- TcNBr (space group P-6m2): DFT (LDA) energy of formation 0.14 eV per atom
- Ti2Co2NiSi4 (space group P3m1): SCAN density of states within about 0.2 eV of the Fermi level 0.474 states/eV per atom
- Ca2Cr2O5 (space group Pbam), +2% biaxial strain in the (001) plane: DFT-r2SCAN (remark: not the ground state) lattice constant a 5.456 Å, lattice constant b 10.23 Å, lattice constant c 3.848 Å, density 4.085 g/cm³, mean distance to the nearest neighbour 2.016 Å, shortest distance from O to its first shell of neighbours 1.878 Å
- La2Rh2In (space group P4/mbm, tetragonal): DFT-PBEsol density of states within about 0.2 eV of the Fermi level 0.613 states/eV per atom
- MgFeO2 (space group P4/mmm, tetragonal): DFT-r2SCAN density of states within about 0.2 eV of the Fermi level 0.276 states/eV per atom, mean Fermi velocity 4.465 10⁵ m/s, spin polarisation near the Fermi level -61.52 %, largest spin moment on one atom 3.245 μB
- Ti2InN MAX phase: DFT-PBEsol density of states within about 0.2 eV of the Fermi level 0.553 states/eV per atom
- VTaHfC3 (space group P3m1, trigonal): LDA (VWN) density of states within about 0.2 eV of the Fermi level 0.286 states/eV per atom
- ordered W0.5Mo0.5O3 (space group P4mm, tetragonal), under 4.5 GPa pressure: DFT (LDA) volume 13.3 Å³ per atom